DFT results

- the reaction Ir(CH2CHCH2)3* → Ir(CH2CHCH2)2(CH2CCH2)* + H* on Ir(111) precovered with 5.6 CO per nm², 1.61 nm² cell: rev-vdW-DF2 (remark: the barrier may be too low, as DFT didn't follow the whole path) C-H distance in the transition state (breaking bond) 1.63 Å, magnitude of the transition state's imaginary frequency (rigid slab) 461 cm-1, net Bader charge on the adsorbate in the transition state 0.28 e, zero-point correction to the forward barrier -0.19 eV